First-principles data

At the HSE06+D3 level, iodine(I) fluoride (IF) (Cmcm, orthorhombic) shows a computed lowest direct bandgap of 2.071 eV.

At the MACE-MPA-0 (machine-learned potential) level, Sc4PdAg (Cmmm, orthorhombic) shows a lowest optical phonon frequency at Γ (imaginary shown as negative) of 33.36 cm^-1.